Task: estimate the PET-OMat-S (machine-learned potential) result for the (11-20) intermetallic ScAuIn surface (space group P63/mmc) (9.5-Å-thick slab).
Answer: surface energy per unit area 0.99 J/m^2

Task: estimate the r2SCAN+D3(BJ) result for a neutral vacant Te site (site 2 of 5) in La2Te5 (lanthanum telluride) (space group Cmcm) (in the lanthanum-rich limit, using a cell of 28 atoms).
Answer: ΔE_f 1.41 eV

Q: What does PET-OMat-S (machine-learned potential) give for a neutral Br vacancy (3-fold site) in Cs2ThBr5I (space group I4mm) (36-atom cell, from the pure elements)?
A: The ΔE_f is 3.03 eV.

Task: estimate the DFT-LDA result for the (110) intermetallic Zr2PdAl surface (space group P4/mmm) (8.5-Å-thick slab).
Answer: DOS within ~0.2 eV of E_F 1.066 states/eV per atom

Task: estimate the PET-OMat-S (machine-learned potential) result for a neutral Pd antisite on the As site in Pd7BiAs2 (palladium bismuth arsenide) (space group Fmmm) (30-site supercell, all Δμ = 0 relative to the elemental phases) (remark: doubtful).
Answer: ΔE_f 1.58 eV

Task: estimate the M06-SX result for TaP2 (space group P-1).
Answer: calculated energy gap 0.00 eV

Task: estimate the r2SCAN+rVV10 result for an In dopant on a Si site in SiBiSe3 (space group R-3) (1 out of 6).
Answer: ΔE_sub 0.70 eV

Q: What does r2SCAN meta-GGA give for the (010) surface plane of MgNiSi (magnesium nickel silicide) (space group Pnma) (11.9-Å-thick slab)?
A: The mean nearest-neighbor separation is 2.401 angstrom, the slab thickness between the outermost nuclei is 10.15 angstrom and the minimum distance between any two atoms is 2.206 angstrom.